When Rh3Ti2Zr3 (Immm) is calculated with r2SCAN, the bulk resistivity times mean free path along the axis where the product is largest is 26.8 ×10⁻¹⁶ Ω m² and the current spin polarization is 1 %. When InScSr (P6_3/mmc) is calculated with r2SCAN, the bulk resistivity times mean free path along the axis where the product is largest is 106 ×10⁻¹⁶ Ω m².